According to r2SCANh, GeIPSn₄ (Fdd2) has a V/N of 30 Å3/atom.